Calculations on a Wᵢ center in monoclinic HfO₂ (space group P2₁/c, No. 14) (net spin 0 μB at charge +2 and 1 μB at charge +1) with DD-r2SCAN + one-dimensional multiphonon theory with HSE06 coupling (remark: a lower electronic state was found; depends on where the coupling is taken; such values missed their lab check badly, and real capture can be far faster) yield a direct NMP electron capture cross section, 300 K, charge state +2 of 2.6e-16 cm². Calculations on the v_Si–Mg_Si center in 4H-SiC (space group P6₃mc, No. 186) (on the quasi-cubic site of Si and the quasi-cubic site of Si, net spin 0 μB at charge 0 and 1 μB at charge -1, in a metastable form at charge -1) with HSE06 + one-dimensional multiphonon theory (remark: the same atoms are lower as another defect; the spin is unsure; may be a broken-symmetry spin state; other routes probably dominate; such values missed their lab check badly, and real capture can be far faster) yield a direct NMP electron capture cross section, 300 K, charge state 0 of 4.4e-22 cm², a direct NMP electron capture cross section, 150 K, charge state 0 of 4.7e-22 cm², a direct NMP electron capture cross section, 450 K, charge state 0 of 6.3e-22 cm², a direct multiphonon electron capture coefficient at 300 K for the defect in charge state 0 of 8.7e-15 cm³/s and an apparent activation energy for thermally activated electron capture, from σ_n(T) near 300 K, capture at charge 0 of 0.01 eV. With DD-r2SCAN + one-dimensional multiphonon theory with HSE06 coupling, we obtain for a C_Si center in beta-Si₃N₄ (net spin 0 μB at charge 0 and 1 μB at charge -1) (remark: one charge is never the lowest (negative U); the carrier changes its orbital on the way; from an extrapolated curve; such values missed their lab check badly, and real capture can be far faster) a direct NMP electron capture cross section, 300 K, charge state 0 of 2.6e-14 cm². Calculations on a Mo_Al center in α-Al₂O₃ (net spin 2 μB at charge -1 and 1 μB at charge -2) with HSE06 + one-dimensional multiphonon theory (remark: such values missed their lab check badly, and real capture can be far faster) yield a direct NMP electron capture cross section, 300 K, charge state -1 of 5.5e-21 cm², a direct NMP electron capture cross section, 150 K, charge state -1 of 5.6e-22 cm², a direct NMP electron capture cross section, 450 K, charge state -1 of 2.3e-20 cm², a direct multiphonon electron capture coefficient at 300 K for the defect in charge state -1 of 1e-13 cm³/s and an apparent activation energy for thermally activated electron capture, from σ_n(T) near 300 K, capture at charge -1 of 0.09 eV.